Relaxed structures from a DFT study of these cases:
- MoO2Cl2 adsorbed on a full inhibitor layer of aniline (bound by aniline → C6H6N* + ½ H2; 3.3 per nm²) on bare Ru(10-10)
- the reaction MoO2Cl2 → MoOCl2* + O* at a full inhibitor layer of aniline (bound by aniline → C6H6N* + ½ H2; 3.3 per nm²) on bare Ru(10-10)
- the reaction MoO2Cl2 → MoO2Cl* + Cl* at a full inhibitor layer of aniline (bound by aniline → C6H6N* + ½ H2; 3.3 per nm²) on bare Ru(10-10)
- the reaction [C6H5N]H* + MoO2Cl2 → [C6H5N]MoOCl2(OH)* at a full inhibitor layer of aniline (bound by aniline → C6H6N* + ½ H2; 3.3 per nm²) on bare Ru(10-10)
- MoO2Cl2 adsorbed on a full inhibitor layer of aniline (bound by aniline → C6H6N* + ½ H2; 3.3 per nm²), less one molecule per cell, on bare Ru(10-10)
- the reaction MoO2Cl2 → MoO2Cl* + Cl* at a full inhibitor layer of aniline (bound by aniline → C6H6N* + ½ H2; 3.3 per nm²), less one molecule per cell, on bare Ru(10-10)

They can include metastable forms and reference structures, such as a clean host or a free molecule. Learned potentials proposed many of the starting structures, and made any amorphous part.

A slab (C18Cl2H18MoN3O2Ru64, net moment 0.3 μB), relaxed in r2SCAN+rVV10 with the first 32 atoms held:
108
Lattice="10.788 0 0 -5.394 8.5036 0 0 0 27.5" pbc="T T F"
Ru 0 1.063 6
Ru 2.697 1.063 6
Ru 5.394 1.063 6
Ru 8.091 1.063 6
Ru -2.697 5.315 6
Ru 0 5.315 6
Ru 2.697 5.315 6
Ru 5.394 5.315 6
Ru -1.349 3.189 6.779
Ru 1.349 3.189 6.779
Ru 4.046 3.189 6.779
Ru 6.743 3.189 6.779
Ru -4.045 7.441 6.779
Ru -1.348 7.441 6.779
Ru 1.349 7.441 6.779
Ru 4.046 7.441 6.779
Ru 1.349 1.063 8.336
Ru 4.045 1.063 8.336
Ru 6.743 1.063 8.336
Ru 9.44 1.063 8.336
Ru -1.349 5.315 8.336
Ru 1.349 5.315 8.336
Ru 4.046 5.315 8.336
Ru 6.743 5.315 8.336
Ru 0 3.189 9.114
Ru 2.697 3.189 9.114
Ru 5.394 3.189 9.114
Ru 8.091 3.189 9.114
Ru -2.697 7.441 9.114
Ru 0 7.441 9.114
Ru 2.697 7.441 9.114
Ru 5.394 7.441 9.114
Ru -0.003 1.065 10.709
Ru 2.697 1.077 10.71
Ru 5.41 1.067 10.665
Ru 8.099 1.056 10.704
Ru -2.691 5.316 10.688
Ru 0.002 5.313 10.7
Ru 2.688 5.316 10.693
Ru 5.4 5.314 10.685
Ru 6.757 3.183 11.441
Ru -1.344 3.167 11.471
Ru 1.353 3.155 11.488
Ru 4.029 3.205 11.503
Ru 1.354 7.439 11.467
Ru 4.036 7.429 11.487
Ru -4.033 7.453 11.457
Ru -1.35 7.47 11.467
Ru -1.327 5.304 12.923
Ru 6.786 5.325 12.905
Ru 1.317 1.017 13.043
Ru 9.338 1.042 13.033
Ru 4.073 1.08 13.028
Ru 6.688 1.051 12.99
Ru 1.373 5.283 12.976
Ru 4.039 5.326 13.059
Ru 5.442 3.304 13.725
Ru 8.106 3.251 13.739
Ru -2.64 7.398 13.739
Ru -0.041 7.382 13.728
Ru 5.411 7.419 13.744
Ru 0.006 3.244 13.79
Ru 2.706 3.164 13.831
Ru 2.618 7.422 13.781
O 5.44 1.488 14.586
N 0.615 0.447 14.951
C 4.492 5.551 15.189
C 9.105 1.177 15.267
C -0.271 1.452 15.317
H 6.485 4.706 15.341
H 5.071 6.591 15.305
O 3.11 2.175 15.535
H 8.834 0.191 15.638
C 8.202 2.262 15.629
Cl -1.287 6.578 15.625
N 2.427 6.665 15.612
H 1.348 0.284 15.656
Mo 3.919 0.552 15.653
C 5.448 4.535 15.653
C 0.244 2.653 15.867
C -2.057 3.563 15.866
H 7.231 1.979 16.012
C -0.623 3.746 15.959
C 3.306 5.751 16.043
H 1.262 2.706 16.22
H 1.639 6.849 16.229
H -2.677 4.311 16.348
H -0.225 4.645 16.4
C 5.296 3.936 16.918
H -3.147 7.43 16.969
N -2.93 8.421 16.98
Cl 5.618 0.376 17.331
H 6.061 3.264 17.288
C 3.202 5.095 17.271
C 4.209 4.239 17.718
H 5.488 7.58 17.828
C 1.664 0.556 17.918
H 2.335 5.298 17.894
C 0.408 0.023 18.261
H 3.043 2.144 18.256
C 2.062 1.764 18.498
H 4.147 3.818 18.714
C -0.439 0.716 19.111
H 9.374 0.303 19.346
C 1.211 2.447 19.351
C -0.049 1.938 19.654
H 1.535 3.384 19.794
H -0.715 2.478 20.315

A slab (C18Cl2H18MoN3O2Ru64, net moment 0.5 μB), relaxed in r2SCAN+rVV10 with the first 32 atoms held:
108
Lattice="10.788 0 0 -5.394 8.5036 0 0 0 27.5" pbc="T T F"
Ru 0 1.063 6
Ru 2.697 1.063 6
Ru 5.394 1.063 6
Ru 8.091 1.063 6
Ru -2.697 5.315 6
Ru 0 5.315 6
Ru 2.697 5.315 6
Ru 5.394 5.315 6
Ru -1.349 3.189 6.779
Ru 1.349 3.189 6.779
Ru 4.046 3.189 6.779
Ru 6.743 3.189 6.779
Ru -4.045 7.441 6.779
Ru -1.348 7.441 6.779
Ru 1.349 7.441 6.779
Ru 4.046 7.441 6.779
Ru 1.349 1.063 8.336
Ru 4.045 1.063 8.336
Ru 6.743 1.063 8.336
Ru 9.44 1.063 8.336
Ru -1.349 5.315 8.336
Ru 1.349 5.315 8.336
Ru 4.046 5.315 8.336
Ru 6.743 5.315 8.336
Ru 0 3.189 9.114
Ru 2.697 3.189 9.114
Ru 5.394 3.189 9.114
Ru 8.091 3.189 9.114
Ru -2.697 7.441 9.114
Ru 0 7.441 9.114
Ru 2.697 7.441 9.114
Ru 5.394 7.441 9.114
Ru -0.001 1.068 10.718
Ru 2.691 1.065 10.711
Ru 5.41 1.065 10.677
Ru 8.094 1.053 10.706
Ru -2.687 5.322 10.688
Ru -0.001 5.317 10.697
Ru 2.687 5.324 10.693
Ru 5.4 5.326 10.682
Ru 6.763 3.191 11.444
Ru -1.35 3.162 11.472
Ru 1.351 3.155 11.486
Ru 4.029 3.184 11.462
Ru -4.04 7.45 11.484
Ru 1.353 7.439 11.479
Ru 4.043 7.442 11.472
Ru -1.349 7.465 11.474
Ru -1.339 5.314 12.928
Ru 6.716 1.013 13.014
Ru 4.063 1.065 13.011
Ru 1.363 5.299 12.967
Ru 4.031 5.313 12.96
Ru 6.745 5.332 12.963
Ru 1.322 1.027 13.063
Ru 9.322 1.005 13.052
Ru 5.425 3.322 13.619
Ru 8.096 3.272 13.723
Ru 5.416 7.406 13.739
Ru 0.003 3.25 13.762
Ru 2.741 3.216 13.783
Ru -2.649 7.41 13.762
Ru -0.057 7.387 13.755
Ru 2.664 7.303 13.877
O 5.465 1.571 14.565
N 0.563 0.432 14.989
C 9.083 1.258 15.304
C -0.289 1.482 15.331
O 3.195 2.344 15.506
H 4.74 5.546 15.493
Mo 3.933 0.676 15.647
H 1.313 0.303 15.685
H 8.781 0.278 15.651
C 8.208 2.365 15.653
Cl -1.318 6.704 15.714
C 0.255 2.694 15.833
C -2.027 3.662 15.83
N 2.44 6.898 15.795
C -0.587 3.814 15.9
H 7.229 2.127 16.05
H 1.279 2.743 16.169
H -2.646 4.452 16.237
H 1.57 7.252 16.188
H -0.157 4.72 16.296
C 4.445 5.715 16.525
C 3.242 6.393 16.792
N 2.516 0.208 17.035
H -3.111 7.731 17.163
Cl 5.612 0.611 17.33
H 6.119 4.647 17.315
C 5.219 5.203 17.556
C 1.828 0.979 17.969
H 3.272 2.578 18.06
C 2.864 6.558 18.143
H 5.613 8.054 18.13
C 2.305 2.227 18.397
H 1.943 7.087 18.368
C 0.589 0.52 18.452
C 4.839 5.376 18.883
C 1.532 3.006 19.245
C 3.66 6.067 19.163
C -0.173 1.311 19.294
H 9.652 0.948 19.636
H 1.911 3.971 19.56
C 0.288 2.565 19.687
H 5.446 4.978 19.686
H 3.355 6.219 20.193
H -0.31 3.187 20.341

A slab (C18H18N3Ru64, net moment 0.6 μB), relaxed in r2SCAN+rVV10 with the first 32 atoms held:
103
Lattice="10.788 0 0 -5.394 8.5036 0 0 0 27.5" pbc="T T F"
Ru 0 1.063 6
Ru 2.697 1.063 6
Ru 5.394 1.063 6
Ru 8.091 1.063 6
Ru -2.697 5.315 6
Ru 0 5.315 6
Ru 2.697 5.315 6
Ru 5.394 5.315 6
Ru -1.349 3.189 6.779
Ru 1.349 3.189 6.779
Ru 4.046 3.189 6.779
Ru 6.743 3.189 6.779
Ru -4.045 7.441 6.779
Ru -1.348 7.441 6.779
Ru 1.349 7.441 6.779
Ru 4.046 7.441 6.779
Ru 1.349 1.063 8.336
Ru 4.045 1.063 8.336
Ru 6.743 1.063 8.336
Ru 9.44 1.063 8.336
Ru -1.349 5.315 8.336
Ru 1.349 5.315 8.336
Ru 4.046 5.315 8.336
Ru 6.743 5.315 8.336
Ru 0 3.189 9.114
Ru 2.697 3.189 9.114
Ru 5.394 3.189 9.114
Ru 8.091 3.189 9.114
Ru -2.697 7.441 9.114
Ru 0 7.441 9.114
Ru 2.697 7.441 9.114
Ru 5.394 7.441 9.114
Ru -0.008 1.073 10.713
Ru 2.695 1.056 10.7
Ru 5.403 1.062 10.707
Ru 8.091 1.057 10.702
Ru -2.696 5.311 10.693
Ru 0.004 5.318 10.697
Ru 2.695 5.321 10.704
Ru 5.394 5.325 10.701
Ru -1.357 3.164 11.481
Ru 1.347 3.168 11.481
Ru 4.039 3.199 11.466
Ru 6.742 3.187 11.456
Ru -1.347 7.447 11.457
Ru 1.36 7.444 11.45
Ru -4.061 7.452 11.464
Ru 4.049 7.457 11.484
Ru -1.329 5.303 12.945
Ru 6.702 1.032 12.988
Ru 4.024 1.085 12.985
Ru 1.345 5.336 12.982
Ru 6.74 5.32 12.994
Ru 4.049 5.353 12.996
Ru 1.37 1.037 13.054
Ru 9.353 1.015 13.061
Ru 2.743 3.206 13.677
Ru 5.376 3.215 13.665
Ru -2.618 7.347 13.703
Ru -0.064 7.472 13.706
Ru 0.025 3.237 13.768
Ru 8.071 3.231 13.752
Ru 5.458 7.427 13.765
Ru 2.645 7.361 13.86
N 0.76 0.477 15.014
C 9.265 1.237 15.296
C -0.105 1.53 15.357
N -1.321 7.295 15.433
H 9.021 0.247 15.673
H 1.52 0.358 15.685
H 5.069 1.243 15.709
C 8.329 2.304 15.661
H 4.885 6.117 15.718
C 0.391 2.776 15.842
C -1.963 3.635 15.816
C -0.521 3.87 15.838
H -1.445 6.355 15.793
N 2.308 6.886 15.76
H 1.337 7.005 16.03
H 7.395 2.012 16.13
H 1.417 2.881 16.188
H -0.145 4.828 16.183
H -2.605 4.387 16.267
C 4.307 1.007 16.448
C -1.652 8.231 16.434
C 4.379 5.97 16.672
C 3.017 6.307 16.784
C 3.898 1.95 17.384
H 4.333 2.943 17.368
H -3.062 6.923 17.404
C -2.605 7.908 17.413
H 6.113 5.159 17.615
C 5.068 5.423 17.742
C 2.381 6.04 18.016
H 1.329 6.287 18.126
C 2.937 1.629 18.339
C 2.393 0.348 18.354
C 4.433 5.184 18.957
H 1.642 0.079 19.088
H 2.62 2.373 19.059
C 3.079 5.492 19.078
H 4.975 4.747 19.786
H 2.563 5.303 20.012

A slab (C18Cl2H18MoN3O2Ru64, net moment 0.6 μB), relaxed in r2SCAN+rVV10 with the first 32 atoms held:
108
Lattice="10.788 0 0 -5.394 8.5036 0 0 0 27.5" pbc="T T F"
Ru 0 1.063 6
Ru 2.697 1.063 6
Ru 5.394 1.063 6
Ru 8.091 1.063 6
Ru -2.697 5.315 6
Ru 0 5.315 6
Ru 2.697 5.315 6
Ru 5.394 5.315 6
Ru -1.349 3.189 6.779
Ru 1.349 3.189 6.779
Ru 4.046 3.189 6.779
Ru 6.743 3.189 6.779
Ru -4.045 7.441 6.779
Ru -1.348 7.441 6.779
Ru 1.349 7.441 6.779
Ru 4.046 7.441 6.779
Ru 1.349 1.063 8.336
Ru 4.045 1.063 8.336
Ru 6.743 1.063 8.336
Ru 9.44 1.063 8.336
Ru -1.349 5.315 8.336
Ru 1.349 5.315 8.336
Ru 4.046 5.315 8.336
Ru 6.743 5.315 8.336
Ru 0 3.189 9.114
Ru 2.697 3.189 9.114
Ru 5.394 3.189 9.114
Ru 8.091 3.189 9.114
Ru -2.697 7.441 9.114
Ru 0 7.441 9.114
Ru 2.697 7.441 9.114
Ru 5.394 7.441 9.114
Ru -0.003 1.064 10.693
Ru 2.691 1.066 10.711
Ru 5.393 1.06 10.702
Ru 8.084 1.058 10.699
Ru -2.699 5.305 10.714
Ru -0.006 5.316 10.695
Ru 2.696 5.317 10.706
Ru 5.39 5.325 10.687
Ru -1.356 7.438 11.444
Ru -1.339 3.172 11.482
Ru 1.33 3.194 11.458
Ru 4.055 3.199 11.481
Ru 6.724 3.196 11.46
Ru -4.074 7.447 11.459
Ru 1.335 7.442 11.453
Ru 4.043 7.446 11.521
Ru 1.386 1.061 12.94
Ru 6.729 1.06 12.919
Ru 4.059 1.04 12.965
Ru -1.302 5.32 12.954
Ru 1.313 5.339 12.978
Ru 4.085 5.318 12.976
Ru 6.753 5.335 12.967
Ru 9.41 1.035 13.077
Ru 2.716 3.205 13.698
Ru 8.104 3.208 13.686
Ru -2.69 7.388 13.664
Ru 0.036 3.178 13.796
Ru 5.454 3.161 13.819
Ru 2.624 7.372 13.864
Ru -0.023 7.472 13.907
Ru 5.413 7.513 13.908
C 4.109 5.2 15.149
H 6.673 0.599 15.349
C 9.279 1.247 15.287
N 3.962 6.613 15.264
H 1.683 0.662 15.402
N 1.311 8.091 15.429
C -0.13 1.579 15.541
C 3.019 4.273 15.5
C 5.442 4.697 15.458
N 0.706 0.416 15.611
C 8.3 2.281 15.561
H 6.227 5.439 15.565
H 9.001 0.293 15.711
C -2.116 3.645 15.727
C 3.291 2.888 15.75
C -0.704 3.927 15.786
Cl -1.669 7.325 15.789
C 4.659 2.449 15.865
H 2.119 4.713 15.878
H 7.385 1.932 15.984
C 0.231 2.878 15.967
C 5.649 3.429 16.019
H -0.439 4.926 16.087
H 4.827 1.436 16.216
H -2.767 4.384 16.181
H 3.821 6.938 16.229
H 2.598 2.271 16.302
H 1.038 5.725 16.404
H 1.159 3.078 16.47
H 6.551 3.246 16.569
C 1.27 7.767 16.805
C 1.147 6.44 17.197
Mo -4.694 8.039 17.513
H 6.79 1.287 17.58
O -4.072 6.455 17.556
C 6.711 0.235 17.814
O 4.466 8.132 17.997
C 1.103 6.062 18.526
Cl 2.043 1.022 18.643
H 1 5.014 18.785
C 1.27 8.368 19.15
C 1.173 7.033 19.518
H 6.711 0.635 19.909
H 1.141 6.754 20.564

A slab (C18Cl2H18MoN3O2Ru64, net moment 0.2 μB), relaxed in r2SCAN+rVV10 with the first 32 atoms held:
108
Lattice="10.788 0 0 -5.394 8.5036 0 0 0 27.5" pbc="T T F"
Ru 0 1.063 6
Ru 2.697 1.063 6
Ru 5.394 1.063 6
Ru 8.091 1.063 6
Ru -2.697 5.315 6
Ru 0 5.315 6
Ru 2.697 5.315 6
Ru 5.394 5.315 6
Ru -1.349 3.189 6.779
Ru 1.349 3.189 6.779
Ru 4.046 3.189 6.779
Ru 6.743 3.189 6.779
Ru -4.045 7.441 6.779
Ru -1.348 7.441 6.779
Ru 1.349 7.441 6.779
Ru 4.046 7.441 6.779
Ru 1.349 1.063 8.336
Ru 4.045 1.063 8.336
Ru 6.743 1.063 8.336
Ru 9.44 1.063 8.336
Ru -1.349 5.315 8.336
Ru 1.349 5.315 8.336
Ru 4.046 5.315 8.336
Ru 6.743 5.315 8.336
Ru 0 3.189 9.114
Ru 2.697 3.189 9.114
Ru 5.394 3.189 9.114
Ru 8.091 3.189 9.114
Ru -2.697 7.441 9.114
Ru 0 7.441 9.114
Ru 2.697 7.441 9.114
Ru 5.394 7.441 9.114
Ru -0.002 1.069 10.693
Ru 2.696 1.071 10.709
Ru 5.391 1.052 10.71
Ru 8.083 1.065 10.699
Ru -2.692 5.307 10.714
Ru -0.005 5.314 10.706
Ru 2.692 5.32 10.698
Ru 5.392 5.317 10.686
Ru -4.059 7.443 11.433
Ru -1.335 3.174 11.489
Ru 1.329 3.187 11.473
Ru 4.053 3.189 11.475
Ru 6.722 3.19 11.462
Ru -1.358 7.438 11.453
Ru 1.34 7.442 11.463
Ru 4.041 7.451 11.488
Ru 6.728 1.061 12.936
Ru 1.362 1.037 12.961
Ru 4.061 1.039 12.973
Ru -1.311 5.34 12.963
Ru 1.323 5.335 12.987
Ru 4.078 5.302 12.964
Ru 6.77 5.339 12.962
Ru 9.45 1.052 13.092
Ru 2.708 3.233 13.698
Ru 8.09 3.187 13.679
Ru -2.714 7.428 13.706
Ru 5.37 7.441 13.742
Ru 0.049 3.197 13.828
Ru 5.446 3.173 13.818
Ru 2.689 7.389 13.863
Ru -0.006 7.466 13.926
C 4.161 5.243 15.149
N 4.101 6.666 15.239
C 9.419 1.344 15.318
H 1.074 0.204 15.438
H 6.777 0.454 15.445
C 8.295 2.256 15.546
C 2.99 4.414 15.471
C 5.448 4.656 15.5
N 1.406 7.944 15.466
H 6.256 5.367 15.648
H 9.247 0.363 15.744
C -0.064 1.874 15.733
C -2.295 3.656 15.708
C -0.941 4.126 15.708
C 3.147 3.028 15.78
H 2.112 4.956 15.775
Cl -1.712 7.454 15.829
C 4.467 2.475 15.876
H -0.826 5.186 15.852
H 7.404 1.82 15.952
C 0.107 3.242 16.033
C 5.55 3.35 16.02
N 0.863 0.915 16.184
H 4.565 1.44 16.184
H 2.373 2.446 16.249
H 7.774 4.311 16.176
H 4.07 7.019 16.202
H 0.994 3.593 16.533
H 0.554 5.705 16.536
H 6.42 3.045 16.57
C 1.538 7.548 16.825
C 1.059 6.316 17.257
H 7.962 0.831 17.511
C 2.169 8.366 17.776
O -4.468 7.073 17.902
Mo 1.075 0.259 17.982
C 1.193 5.893 18.569
O -0.199 0.935 18.868
Cl 3.066 0.927 18.879
H 0.792 4.929 18.863
C 2.312 7.942 19.092
C 1.829 6.705 19.498
H 8.217 0.086 19.792
H 1.944 6.382 20.525

A slab (C18H18N3Ru64), relaxed in r2SCAN+rVV10 with the first 32 atoms held:
103
Lattice="10.788 0 0 -5.394 8.5036 0 0 0 27.5" pbc="T T F"
Ru 0 1.063 6
Ru 2.697 1.063 6
Ru 5.394 1.063 6
Ru 8.091 1.063 6
Ru -2.697 5.315 6
Ru 0 5.315 6
Ru 2.697 5.315 6
Ru 5.394 5.315 6
Ru -1.349 3.189 6.779
Ru 1.349 3.189 6.779
Ru 4.046 3.189 6.779
Ru 6.743 3.189 6.779
Ru -4.045 7.441 6.779
Ru -1.348 7.441 6.779
Ru 1.349 7.441 6.779
Ru 4.046 7.441 6.779
Ru 1.349 1.063 8.336
Ru 4.045 1.063 8.336
Ru 6.743 1.063 8.336
Ru 9.44 1.063 8.336
Ru -1.349 5.315 8.336
Ru 1.349 5.315 8.336
Ru 4.046 5.315 8.336
Ru 6.743 5.315 8.336
Ru 0 3.189 9.114
Ru 2.697 3.189 9.114
Ru 5.394 3.189 9.114
Ru 8.091 3.189 9.114
Ru -2.697 7.441 9.114
Ru 0 7.441 9.114
Ru 2.697 7.441 9.114
Ru 5.394 7.441 9.114
Ru -0.008 1.067 10.702
Ru 2.699 1.07 10.715
Ru 5.391 1.067 10.704
Ru 8.08 1.057 10.69
Ru -2.702 5.307 10.709
Ru 0.002 5.311 10.692
Ru 2.698 5.314 10.697
Ru 5.396 5.324 10.691
Ru -1.361 7.444 11.445
Ru 1.348 7.438 11.447
Ru -1.343 3.176 11.468
Ru 1.336 3.174 11.478
Ru 4.045 3.196 11.484
Ru 6.717 3.198 11.457
Ru 4.043 7.439 11.497
Ru -4.051 7.466 11.484
Ru 6.715 1.063 12.925
Ru 4.054 1.024 12.987
Ru 9.379 1.025 13.031
Ru -1.321 5.349 12.971
Ru 1.338 5.339 12.976
Ru 4.078 5.322 12.983
Ru 6.757 5.332 12.969
Ru 1.357 1.056 13.051
Ru 2.71 3.222 13.715
Ru 8.087 3.194 13.665
Ru -2.645 7.374 13.69
Ru -0.007 3.233 13.766
Ru 5.445 3.165 13.83
Ru 0.018 7.421 13.763
Ru 5.441 7.478 13.847
Ru 2.625 7.381 13.884
N 0.809 0.605 15.048
C 9.286 1.201 15.216
C 4.133 5.205 15.165
N 4.029 6.623 15.262
H 6.553 0.43 15.444
C -0.12 1.625 15.366
C 8.257 2.188 15.497
C 3.002 4.319 15.507
C 5.444 4.66 15.505
N 1.196 7.922 15.492
H 6.245 5.389 15.611
H 9.096 0.24 15.681
H 1.6 0.542 15.681
C -2.216 3.558 15.716
H 7.324 1.802 15.849
C 3.225 2.922 15.769
C -0.824 3.903 15.774
C 4.576 2.434 15.868
C 0.18 2.913 15.901
H 2.111 4.81 15.856
C 5.607 3.367 16.033
H -0.622 4.92 16.059
H 4.724 1.405 16.181
H 7.891 4.255 16.185
H 3.962 6.966 16.227
H 2.502 2.32 16.3
H 1.105 3.174 16.376
H 6.499 3.108 16.569
H 0.685 5.598 16.584
C 1.369 7.573 16.847
C 1.071 6.292 17.303
H 7.506 0.996 17.512
C 1.859 8.488 17.798
C 1.251 5.914 18.623
H 0.998 4.903 18.924
C 2.039 8.112 19.124
C 1.741 6.825 19.551
H 7.815 0.34 19.827
H 1.884 6.539 20.585

A slab (C18H18N3Ru64, net moment 0.3 μB), relaxed in r2SCAN+rVV10 with the first 32 atoms held:
103
Lattice="10.788 0 0 -5.394 8.5036 0 0 0 27.5" pbc="T T F"
Ru 0 1.063 6
Ru 2.697 1.063 6
Ru 5.394 1.063 6
Ru 8.091 1.063 6
Ru -2.697 5.315 6
Ru 0 5.315 6
Ru 2.697 5.315 6
Ru 5.394 5.315 6
Ru -1.349 3.189 6.779
Ru 1.349 3.189 6.779
Ru 4.046 3.189 6.779
Ru 6.743 3.189 6.779
Ru -4.045 7.441 6.779
Ru -1.348 7.441 6.779
Ru 1.349 7.441 6.779
Ru 4.046 7.441 6.779
Ru 1.349 1.063 8.336
Ru 4.045 1.063 8.336
Ru 6.743 1.063 8.336
Ru 9.44 1.063 8.336
Ru -1.349 5.315 8.336
Ru 1.349 5.315 8.336
Ru 4.046 5.315 8.336
Ru 6.743 5.315 8.336
Ru 0 3.189 9.114
Ru 2.697 3.189 9.114
Ru 5.394 3.189 9.114
Ru 8.091 3.189 9.114
Ru -2.697 7.441 9.114
Ru 0 7.441 9.114
Ru 2.697 7.441 9.114
Ru 5.394 7.441 9.114
Ru -0.013 1.07 10.7
Ru 2.698 1.058 10.701
Ru 5.394 1.064 10.7
Ru 8.093 1.063 10.699
Ru -2.7 5.311 10.697
Ru 0.006 5.318 10.692
Ru 2.692 5.312 10.705
Ru 5.396 5.324 10.702
Ru 6.728 3.186 11.449
Ru 1.36 7.447 11.438
Ru -1.357 3.172 11.474
Ru 1.344 3.164 11.473
Ru 4.042 3.221 11.488
Ru -1.345 7.445 11.455
Ru 4.053 7.441 11.51
Ru -4.058 7.453 11.46
Ru 1.302 5.338 12.946
Ru 6.696 1.026 12.972
Ru 4.028 1.076 12.981
Ru 9.365 1.055 13.031
Ru -1.33 5.307 12.951
Ru 6.732 5.318 12.985
Ru 1.365 1.048 13.052
Ru 4.034 5.354 13.099
Ru 2.717 3.158 13.688
Ru 5.383 3.183 13.676
Ru -2.606 7.344 13.702
Ru 5.48 7.442 13.749
Ru -0.042 7.473 13.748
Ru 0.011 3.234 13.794
Ru 8.056 3.227 13.75
Ru 2.691 7.437 13.784
N 0.721 0.464 15.015
N 3.262 5.842 15.037
C 9.194 1.185 15.241
H 2.389 5.326 15.201
C -0.174 1.49 15.353
N -1.323 7.395 15.444
H 8.944 0.182 15.617
C 8.248 2.245 15.626
H 1.48 0.363 15.689
H 5.199 1.3 15.701
C -2.052 3.577 15.822
H 5.716 5.044 15.775
H -1.446 6.47 15.842
C 0.301 2.73 15.873
C -0.612 3.823 15.866
H 7.314 1.938 16.082
H 1.317 2.819 16.248
H -0.256 4.778 16.238
H -2.7 4.311 16.294
C 3.886 6.026 16.304
C 4.414 1.115 16.43
C -1.615 8.372 16.418
C 5.164 5.535 16.574
H 2.164 7.022 17.112
C 3.157 6.639 17.332
C 4.056 2.082 17.363
H 4.56 3.042 17.354
H -3.113 7.163 17.375
C -2.599 8.117 17.386
C 5.689 5.637 17.859
H 6.664 5.211 18.072
C 2.442 0.582 18.317
C 3.066 1.827 18.308
C 3.698 6.755 18.603
C 4.967 6.25 18.876
H 1.664 0.362 19.039
H 2.79 2.589 19.027
H 3.124 7.236 19.387
H 5.383 6.325 19.873

A slab (C18Cl2H18MoN3O2Ru64, net moment 0.1 μB), relaxed in r2SCAN+rVV10 with the first 32 atoms held:
108
Lattice="10.788 0 0 -5.394 8.5036 0 0 0 27.5" pbc="T T F"
Ru 0 1.063 6
Ru 2.697 1.063 6
Ru 5.394 1.063 6
Ru 8.091 1.063 6
Ru -2.697 5.315 6
Ru 0 5.315 6
Ru 2.697 5.315 6
Ru 5.394 5.315 6
Ru -1.349 3.189 6.779
Ru 1.349 3.189 6.779
Ru 4.046 3.189 6.779
Ru 6.743 3.189 6.779
Ru -4.045 7.441 6.779
Ru -1.348 7.441 6.779
Ru 1.349 7.441 6.779
Ru 4.046 7.441 6.779
Ru 1.349 1.063 8.336
Ru 4.045 1.063 8.336
Ru 6.743 1.063 8.336
Ru 9.44 1.063 8.336
Ru -1.349 5.315 8.336
Ru 1.349 5.315 8.336
Ru 4.046 5.315 8.336
Ru 6.743 5.315 8.336
Ru 0 3.189 9.114
Ru 2.697 3.189 9.114
Ru 5.394 3.189 9.114
Ru 8.091 3.189 9.114
Ru -2.697 7.441 9.114
Ru 0 7.441 9.114
Ru 2.697 7.441 9.114
Ru 5.394 7.441 9.114
Ru -0.007 1.065 10.701
Ru 2.686 1.072 10.683
Ru 5.399 1.064 10.682
Ru 8.1 1.06 10.708
Ru -2.695 5.31 10.707
Ru 0.002 5.314 10.692
Ru 2.697 5.309 10.693
Ru 5.404 5.323 10.695
Ru 1.35 7.426 11.418
Ru -1.343 3.181 11.472
Ru 1.351 3.155 11.472
Ru 4.04 3.205 11.511
Ru 6.732 3.173 11.482
Ru -4.032 7.449 11.468
Ru 4.031 7.43 11.509
Ru -1.344 7.477 11.466
Ru 6.732 1.063 12.947
Ru -1.299 5.326 12.943
Ru 6.785 5.312 12.929
Ru 1.329 1.029 13.04
Ru 4.015 1.104 12.985
Ru 9.381 1.066 13.022
Ru 1.378 5.274 12.963
Ru 4.087 5.316 13.054
Ru 8.113 3.239 13.748
Ru -2.627 7.402 13.739
Ru 2.702 3.206 13.804
Ru 5.411 3.155 13.797
Ru 0.012 3.264 13.785
Ru 2.63 7.4 13.766
Ru 5.41 7.446 13.751
Ru -0.053 7.525 13.782
O 6.723 0.132 14.698
N 0.641 0.487 14.946
C 4.621 5.547 15.137
H 6.643 4.784 15.198
C 9.166 1.246 15.277
C -0.215 1.512 15.325
H 5.167 6.597 15.312
C 5.623 4.548 15.544
H 8.898 0.245 15.6
Mo 3.906 0.718 15.571
O 3.209 2.385 15.551
N 2.557 6.574 15.605
H 1.378 0.328 15.653
C 8.263 2.312 15.666
Cl -1.277 6.693 15.694
C 0.308 2.715 15.864
C -1.998 3.62 15.856
C -0.563 3.811 15.924
C 3.458 5.703 16.03
H 7.306 2.016 16.07
H 1.324 2.781 16.216
H -2.608 4.382 16.326
H -0.167 4.728 16.331
H 1.82 6.845 16.25
C 5.552 3.978 16.832
N 2.456 0.087 16.917
H -3.169 7.604 16.878
H 6.358 3.359 17.196
Cl 5.511 0.698 17.302
C 3.434 5.072 17.281
C 4.487 4.257 17.679
C 1.708 0.709 17.908
H 2.591 5.253 17.939
H 5.542 7.721 17.858
H 3.083 2.313 18.21
C 0.479 0.152 18.305
C 2.126 1.905 18.5
H 4.486 3.831 18.676
C -0.318 0.799 19.236
C 1.322 2.545 19.429
H 9.52 0.362 19.519
C 0.091 2.006 19.797
H 1.661 3.471 19.88
H -0.536 2.513 20.519
